- AlN, K on the Al site (KAl), q = -2, n$_{def}$ = 1 × 10²⁰ cm⁻³, no scattering by free carriers: HSE06 (partly with r2SCAN force constants) + T-matrix and Boltzmann transport (remark: the same calculation in r2SCAN missed its lab check on dopants that give free carriers) mode-averaged phonon scattering rate at 2 THz due solely to defect-induced mass disorder 0.025 ns⁻¹, mode-averaged phonon scattering rate at 3 THz due solely to defect-induced mass disorder 0.14 ns⁻¹, mode-averaged phonon scattering rate at 4 THz due solely to defect-induced mass disorder 0.51 ns⁻¹, mode-averaged phonon scattering rate at 6 THz due solely to defect-induced mass disorder 4.9 ns⁻¹, mode-averaged phonon scattering rate at 8 THz due solely to defect-induced mass disorder 20 ns⁻¹, mode-averaged phonon scattering rate at 12 THz due solely to defect-induced mass disorder 17 ns⁻¹
- anatase TiO$_2$ [I4$_1$/amd], Na in an interstitial position ($\mathrm{Na_{i}}$), best-case growth conditions for incorporation, μ_Na = -1.44 eV with the elemental standard state as zero: r2SCAN with HSE06 band edges + a hydrogenic model with r2SCAN's band mass (remark: a lower state may be missing; not checked against measurements) formation energy (charge 0, Fermi level at VBM) 1.66 eV
- wurtzite GaN [P63mc], B on Ga's site next to interstitial N, charge 0, spin 1/2, about Cs symmetry, nucleus: Ga with 5 N at 1.98 to 2.17 Å, 2.17 Å from the atom with the most spin: hybrid DFT (HSE06) (remark: the isotropic part lacks core polarization) smallest-magnitude principal value of the ⁶⁹Ga hyperfine tensor -20.5 MHz, intermediate-magnitude principal value of the ⁶⁹Ga hyperfine tensor -21.1 MHz, principal value of A(⁶⁹Ga) with the greatest magnitude -24.4 MHz
- a free-standing (101) film of 5 cation layers cut from tetragonal (P42/nmc) HfO2, indexed on a 3.6 × 3.6 × 5.2 Å cell, in-plane lattice relaxed, with areas as cut, bare: r2SCAN+rVV10 (remark: not checked against measurements; the film left that phase as it relaxed, and what it became depends on the search) avg. bond length (cation layer no. 1 from the surface, top/bottom avg.) 2.128 Å, avg. bond length (cation layer no. 2 from the surface, top/bottom avg.) 2.116 Å, avg. bond length (cation layer no. 3 from the surface, top/bottom avg.) 2.116 Å
- zircon-type HfSiO$_4$, C on the Si site (CSi): r2SCAN with HSE06 band edges (remark: the host's gap may be too narrow) charge-state transition level (0/2−) referenced to the VBM 5.43 eV, charge-state transition level (0/2−) under the CBM 1.81 eV
- RhCp(CO)2 adsorbed on Rh(111) precovered with 5.7 NH per nm², supercell area of 1.57 nm²: rev-vdW-DF2 total net Bader charge summed over the adsorbate atoms -0.38 e, change in surface work function after adsorption 0.08 eV, ω$_{max}$ of the adsorbate (harmonic) 3156 cm⁻¹
- gaseous AsCl2(SH), name: dichloro(sulfanyl)arsine: binary-encounter-Bethe (BEB) theory on Hartree-Fock orbitals with an ωB97M-V threshold (remark: not checked against measurements) Maxwellian-averaged ionization rate coefficient at an electron temperature of 2 eV 3.1e-16 m³/s, Maxwellian-averaged ionization rate coefficient at an electron temperature of 3 eV 2.8e-15 m³/s, Maxwellian-averaged ionization rate coefficient at an electron temperature of 5 eV 1.9e-14 m³/s, Maxwellian-averaged ionization rate coefficient at an electron temperature of 10 eV 9.7e-14 m³/s
- unsupported (100) nanosheet comprising 16 cationic layers of t-Hf$_{0.5}$Zr$_{0.5}$O$_2$ (P42/nmc), indexed with a = 3.6 Å, b = 3.6 Å, c = 5.2 Å, alternating Hf/Zr layers, no adsorbates: PBEsol on r2SCAN+rVV10 geometries (remark: not checked against measurements) surface energy σ (mean of both faces) 1.30 J m⁻², relative energy with the bulk monoclinic (P21/c) phase set to zero 294.4 meV per cation, energy of the parent bulk crystal relative to the bulk monoclinic (P21/c) phase 106.7 meV per cation, abs. face-to-face vacuum-level offset 0.00 eV
- Langmuir–Hinshelwood step Mo(CO)6* + O* → Mo(CO)5* + CO2* on the (110) surface of Mo precovered with 4.6 O per nm², 1.75 nm² cell: rev-vdW-DF2 (remark: this method missed its lab check on clean surfaces' barriers; the barrier may be too high, as the path starts above the reactants' lowest state; the clean surface's cell may differ in width) transition-state destabilization relative to the clean surface, both energies referenced to the gas (positive = less stable) 0.83 eV
- wurtzite Al$_{0.67}$Sc$_{0.33}$N doped with 8.33% Y on the cation sites, (0001) epitaxial film, +1% biaxial strain, alloy modeled by one Al$_{28}$Sc$_{16}$Y$_4$N$_{48}$ SQS: DFT (PBEsol) (remark: not checked against measurements) stiffened longitudinal acoustic velocity along c 7.86 km s⁻¹
- a-SiO$_2$ slab with 4.1 surface OH per nm², full inhibitor layer of methanesulfonic acid (bound by MeSO3H + OH* → CH3SO3* + H2O), 1.45 nm² slab cell, inhibitor loading 3.4 molecules/nm²: rev-vdW-DF2//r2SCAN+rVV10 (remark: r2SCAN+rVV10 missed its lab check on layers' densities and losses; one patch of a glass that a learned potential made; the slab has a lower form) average reaction energy per molecule -0.14 eV, reaction energy for re-adsorption of the most weakly bound molecule -0.05 eV
- Al vacancy on Al-terminated D023 Al3Zr(001), most stable termination, unreconstructed: RPBE + transition-state theory with r2SCAN vibrations (remark: the same calculation in r2SCAN missed its lab check on pure metals' adatoms; this ideal face wouldn't be stable in equilibrium) log₁₀(D$_d$ / cm² s⁻¹) at 300 °C -5.7, log10 surface mass diffusivity δD [cm³/s], stoichiometric crystal, 100 °C -19.8, log10 surface mass diffusivity δD [cm³/s], stoichiometric crystal, 300 °C -16.5, log10 surface mass diffusivity δD [cm³/s], stoichiometric crystal, 400 °C -15.6
- Pt(111) with 0.9 Br per nm² on its terrace, etch step *Pt + *Br → PtBr(g) (the Pt is an adatom, and takes Br from the terrace), 1.07 nm² cell: r2SCAN+rVV10 (remark: not checked against measurements; another form of the site takes a further ligand with no barrier; its electronic state is in doubt) surface reaction energy before product desorption -0.32 eV
- [CrO$_2$Cl(OH)]⁰(aq), singlet, tetrahedral structure: ωB97M-V/SMD//B3LYP-D4 with no outer waters IAO net charge q(Cr) 1.38 e, IAO-derived charge of ligand Cl -0.35 e, IAO charge q(O$_{oxo}$), mean per ligand -0.40 e, sum of IAO atomic charges over the OH ligand -0.22 e, IAO partial charge of the most positively charged hydrogen atom 0.446 e
- Ag interstitial in hydrogenated amorphous silicon (a-Si:H, 10 at.% H), ensemble mean over amorphous models, lowest-energy site in each: DFT (r2SCAN) (remark: not checked against measurements; a learned potential made the glass) charge-state transition level (+/−) referenced to the VBM 0.60 eV
- RhCl3* + SiCl3* → RhCl2* + SiCl4* on Si-terminated RhSi(011) (MnP-type, b < a < c): rev-vdW-DF2 (remark: this method missed its lab check; further bonds break past the saddle) ΔE‡ from the separately adsorbed reactants 1.11 eV
- In-Ga-Zn oxide (amorphous, 4:2:3 metal atomic ratio), In atom (bonded to 6 O; to 5 O without the defect; 3.41 Å from the defect) at an O vacancy (charge 0; the missing O was bonded to 1 In, 1 Ga and 1 Zn; nearest metals Ga at 1.5 Å, Zn at 1.6 Å, In at 2.1 Å, In at 3.2 Å and In at 3.4 Å): DFT (r2SCAN) (remark: such values missed their lab check, which had only other elements; a learned potential made the glass) quadrupole coupling constant C_Q of ¹¹⁵In 235 MHz, EFG tensor asymmetry 0.63
- F-covered Al(110) at a coverage of 17.8 F atoms/nm², starting from the clean surface, removal of one surface atom as Al(g), 0.90 nm² supercell: rev-vdW-DF2//r2SCAN+rVV10 (remark: not checked against measurements; a rebuilt layer, which a real surface needn't reach; an upper bound) energy required for removal at the least strongly held site found, any ligands being taken from the surface 3.74 eV
- the gas-phase oxidative addition Rh(Me-amd)(CO) + SiH4 → RhH(Me-amd)(SiH3)(CO), Me-amd: N,N'-dimethylacetamidinate: PW6B95-D3(BJ)//ωB97X-D3(BJ) (remark: the same calculation in ωB97M-V missed its lab check on transition metals' reaction enthalpies; the bond is only partly broken in the product) heat of reaction ΔH at 298 K -150.9 kJ mol⁻¹
- 3-hexyne adsorbed on Si(100)-(2×1), with one H on each dimer atom, coverage 0.85 per nm², reacted: 2 of its C on 1 Si, inserted into a surface bond, and in the surface 1 Si-Si bond opened: ωB97M-V//r2SCAN+rVV10 (remark: not checked against measurements; other products may be lower) energy of reactive adsorption from the gas phase, negative for exothermic adsorption -1.94 eV
- gaseous IrH2Cl(CO)2: ωB97X-D3(BJ) dipole moment 3.16 D
- PtSi [Pnma], free-standing (010) nanofilm (thickness 0.9 nm), 5 monolayers: RPBE on rescaled r2SCAN geometries (remark: not checked against measurements) E − E$_{bulk}$ per atom at 0 K 0.264 eV atom⁻¹, excess energy normalized by the nominal surface area at 0 K 1.24 J m⁻²
- O interstitial defect in amorphous InGaZnO$_4$, at a site where it rests at charge 0 as a peroxide ion, with O bonded to Ga at 1.94 Å, Ga at 2.32 Å, and O bonded to Ga at 1.89 Å, Zn at 2.27 Å, Zn at 2.36 Å, Fermi level at the conduction band minimum, against ½O2: DFT (r2SCAN) (remark: a learned potential made the glass; not checked against measurements, and a related check on crystals missed; a single hole may be bound too weakly; one site in one model) formation energy in charge state -1 0.30 eV
- aqueous cleavage of the Si-Si bond of Si(OH)3-SiH2BH3⁻ (a cluster model of boron-doped silicon) by HF, associative pathway, 3 additional explicit waters, etchant concentration 1 mol/L: B3LYP-D4/C-PCM (remark: this method missed its lab check) free energy rise between the two structures that determine the ωB97M-V barrier (25 °C) 187.8 kJ mol⁻¹